Formula, Symmetry, System, Theory, Remark, Defect formation enthalpy ΔHf [eV]
A15 V3Si, Pm-3n, "neutral Vac_{Si} defect, Si-rich environment, 32 atoms per supercell", r²SCAN, -, 5.24
Ge4SnSiN8, R3m, "neutral H interstitial, 28-atom cell, from the pure elements", GGA-PBE, -, 1.38
ordered W0.75Mo0.25Si2, C2/m, "neutral H_{i} defect, relative to the pure elements, supercell of 36 atoms", GGA-PBEsol, doubtful: it includes the strain energy of another functional's geometry, 1.16
SrAl2Si2, P-3m1, "neutral Si vacancy, 30-atom cell, from the pure elements", GGA-PBEsol, -, 1.75
TaMoS3Te, P3m1, "neutral Te_{Mo} defect, relative to the pure elements, supercell of 24 atoms", optB88-vdW, doubtful: it includes the strain energy of another functional's geometry, 5.05
HfSnS4, P-3m1, "neutral S-on-Sn antisite, 24-atom cell, from the pure elements", GGA-PBE, doubtful: it includes the strain energy of another functional's geometry, 2.48
wurtzite SiC, -, "neutral C_{Si} defect, Si-rich chemical potentials, 48 atoms per supercell, biaxial ε∥ = -0.75% in (0001)", LDA, doubtful: it includes the strain energy of another functional's geometry, 4.02
orthorhombic PdS2, -, "neutral S_{Pd} defect, Pd-rich environment, 24 atoms per supercell", PET-OMat-S (machine-learned potential), doubtful: it includes the strain energy of another functional's geometry, 2.70
ordered InSe0.5S0.5, P-6m2, "neutral Se_{i} defect, +0.8% biaxial (0001) strain, 32-atom supercell, elemental reference states", PBE+D3(BJ), -, 1.59
NbSiC2, P63mc, "neutral V_{C} defect (4-fold site), relative to the pure elements, supercell of 32 atoms", optB88-vdW, doubtful: it includes the strain energy of another functional's geometry, 0.20
PtPdSe2S2, P21, "neutral V_{Se} defect (site 1 of 2), relative to the pure elements, supercell of 24 atoms", GGA-PBE, doubtful: it includes the strain energy of another functional's geometry, 2.13
hcp Cu, -, "neutral Cu_{i} defect, relative to the pure elements, supercell of 36 atoms", GFN1-xTB (tight binding), -, 1.80
Ge7Si, P3m1, "neutral Si vacancy, 32-atom cell, Ge-rich", GGA-PBE, -, 2.18
Ga7As3Sb4, P1, "neutral F_{i} defect, relative to the pure elements, supercell of 28 atoms", r²SCAN, -, -2.16
InGa6As2Sb5, R3m, "neutral As_{i} defect, relative to the pure elements, supercell of 42 atoms", GGA-PBEsol, -, 1.91
GeSi5N8, Pm, "neutral N interstitial, 42-atom cell, from the pure elements", LDA, doubtful: it includes the strain energy of another functional's geometry, 4.24
ordered SnS1.25Se0.75, P3m1, "neutral Sn_{Se} defect (site 3 of 3), relative to the pure elements, supercell of 36 atoms", MACE-MPA-0+D3(BJ) (machine-learned potential), -, 0.79
La3YO6, P3m1, "neutral V_{O} defect (site 5 of 6), relative to the pure elements, supercell of 30 atoms", SevenNet-l3i5 (machine-learned potential), -, 6.51
Al2InN3, Cmc21, "neutral V_{In} defect, relative to the pure elements, supercell of 48 atoms", GGA-PBE, -, 5.67
TaTi3Si4, Pmmm, "neutral V_{Ta} defect, relative to the pure elements, supercell of 32 atoms", LAK, doubtful: it includes the strain energy of another functional's geometry, 0.91
Co3PdSi4, R3, "neutral V_{Si} defect (next to 6 Co, 1 Pd and 6 Si), relative to the pure elements, supercell of 32 atoms", optB88-vdW, doubtful: it includes the strain energy of another functional's geometry, 0.51
ZnCr2O4, I41/amd, "neutral V_{O} defect, relative to the pure elements, supercell of 28 atoms", r²SCAN, -, 5.27
NbWS4, -, "neutral V_{S} defect (next to 1 Nb and 2 W) in a sheet, relative to the pure elements, supercell of 36 atoms", r²SCAN, doubtful: it includes the strain energy of another functional's geometry, 2.85
BaZnAsF, P4/nmm, "neutral V_{Zn} defect, relative to the pure elements, supercell of 32 atoms", GGA-PBEsol, doubtful, 1.73
NbWSe2Te2, P-6m2, "neutral V_{Se} defect, relative to the pure elements, supercell of 24 atoms", rev-vdW-DF2, -, 2.57
ordered In0.4Ga0.6Sb, C2, "neutral In_{Ga} defect (site 1 of 2), relative to the pure elements, supercell of 30 atoms", PBE+D3, doubtful: it includes the strain energy of another functional's geometry, 0.24
BiSb3SeTe5, Cm, "neutral Te_{Sb} defect (site 2 of 3), relative to the pure elements, supercell of 30 atoms", MACE-MPA-0+D3(BJ) (machine-learned potential), -, 0.70
hcp Ru, P63/mmc, "neutral B interstitial, 36-atom cell, from the pure elements", r²SCAN, doubtful: it includes the strain energy of another functional's geometry, 1.51
ordered Ga0.25Al0.75N, Cm, "neutral V_{N} defect (site 6 of 8), relative to the pure elements, supercell of 32 atoms", r²SCAN, doubtful: it includes the strain energy of another functional's geometry, 5.96
LaYAl2O6, R32, "neutral La vacancy, 40-atom cell, from the pure elements", GGA-PBEsol, -, 12.98
ordered Sn0.125Si0.875, P-43m, "neutral V_{Sn} defect, Sn-rich environment, 64 atoms per supercell", GGA-PBEsol, -, 2.93
NbTi3O8, Cmmm, "neutral V_{O} defect (site 2 of 3), relative to the pure elements, supercell of 24 atoms", r²SCAN, -, 6.11